First-principles data

Calculations on orthorhombic InPt2La in Amm2, #38 with r2SCAN meta-GGA yield a reflectivity (450 nm) of 48 %, a reflectivity (550 nm) of 50 %, a reflectivity (633 nm) of 51 % and a reflectivity (650 nm) of 52 %.
Calculations on SrSc2S3 in P-3m1 with r2SCAN meta-GGA yield a reflectivity (450 nm) of 5 %, a reflectivity (550 nm) of 36 %, a reflectivity (633 nm) of 65 % and a reflectivity (650 nm) of 67 %.
Calculations on tetragonal AlGa6Sc in P4/mmm, #123 with r2SCAN meta-GGA yield a reflectivity (450 nm) of 80 %, a reflectivity (550 nm) of 81 %, a reflectivity (633 nm) of 81 % and a reflectivity (650 nm) of 81 %.
With r2SCAN meta-GGA, we obtain for hexagonal Mo5Ge3C in P6_3/mcm, #193 a reflectivity (450 nm) of 47 %, a reflectivity (550 nm) of 50 %, a reflectivity (633 nm) of 55 % and a reflectivity (650 nm) of 56 %.